## Cd₄Mg₂S₃Se₃ (P3m1), +2% biaxial strain in the (0001) plane
GGA-PBEsol results
remark: without LO-TO splitting
highest phonon wavenumber at q = 0 (without LO–TO splitting): 350 1/cm